Simulation summary

Pd$_5$AlP (P4/mmm, no. 123) by r2SCAN => ε″ (interband, 0.5 eV) 12, ε″ (interband, 0.75 eV) 25, ε″ (interband, 1 eV) 38, ε″ (interband, 1.25 eV) 67, ε″ (interband, 1.5 eV) 37, ε″ (interband, 2 eV) 30
Y$_2$Pd$_3$AgSn$_4$ (P$\bar{4}$m2, no. 115) by r2SCAN => ε″ (interband, 3 eV) 11, ε″ (interband, 5 eV) 7.1
Rh$_4$Zn$_3$Ge (I4/mmm, no. 139) by r2SCAN => ε″ (interband, 0.5 eV) 14, ε″ (interband, 0.75 eV) 14, ε″ (interband, 1 eV) 15, ε″ (interband, 1.25 eV) 16, ε″ (interband, 1.5 eV) 17, ε″ (interband, 2 eV) 16
Pd$_6$As (P4/mmm, no. 123) by r2SCAN => ε″ (interband, 0.5 eV) 86, ε″ (interband, 0.75 eV) 67, ε″ (interband, 1 eV) 40, ε″ (interband, 1.25 eV) 25, ε″ (interband, 1.5 eV) 23, ε″ (interband, 2 eV) 17
YZr3N4 (Cmmm) by r2SCAN => ε″ (interband, 0.5 eV) 32, ε″ (interband, 0.75 eV) 11, ε″ (interband, 1 eV) 5.0, ε″ (interband, 1.25 eV) 2.3, ε″ (interband, 1.5 eV) 1.3, ε″ (interband, 2 eV) 0.56
Y$_4$RuAg (F$\bar{4}$3m, no. 216) by r2SCAN => ε″ (interband, 3 eV) 12, ε″ (interband, 5 eV) 5.1
SnTeSe (Pnma, no. 62) by r²SCAN+rVV10 => ε″ (interband, 3 eV) 15, ε″ (interband, 5 eV) 7.0
Co$_2$NiZnN (P4/mmm, no. 123) by r2SCAN => ε″ (interband, 0.5 eV) 37, ε″ (interband, 0.75 eV) 32, ε″ (interband, 1 eV) 20, ε″ (interband, 1.25 eV) 18, ε″ (interband, 1.5 eV) 17, ε″ (interband, 2 eV) 19
Ba$_2$Al$_7$Ge (P$\bar{4}$m2, no. 115) by r2SCAN => ε″ (interband, 0.5 eV) 27, ε″ (interband, 0.75 eV) 29, ε″ (interband, 1 eV) 25, ε″ (interband, 1.25 eV) 24, ε″ (interband, 1.5 eV) 26, ε″ (interband, 2 eV) 30
LaPd$_8$Bi$_2$ (Immm, no. 71) by r2SCAN => ε″ (interband, 3 eV) 13, ε″ (interband, 5 eV) 7.2
Sr$_2$Pt$_3$ZnGe$_4$ (P$\bar{4}$m2, no. 115) by r2SCAN => ε″ (interband, 0.5 eV) 67, ε″ (interband, 0.75 eV) 37, ε″ (interband, 1 eV) 26, ε″ (interband, 1.25 eV) 18, ε″ (interband, 1.5 eV) 17, ε″ (interband, 2 eV) 13
Mg$_3$Ir$_2$CuIn$_3$ (P$\bar{6}$2m, no. 189) by r2SCAN => ε″ (interband, 0.5 eV) 108, ε″ (interband, 0.75 eV) 55, ε″ (interband, 1 eV) 50, ε″ (interband, 1.25 eV) 37, ε″ (interband, 1.5 eV) 26, ε″ (interband, 2 eV) 14